- tetragonal WNi (P4/mmm): DFT-LDA (remark: doubtful: it includes the strain energy of another functional's geometry) ΔE_f 0.0 eV atom⁻¹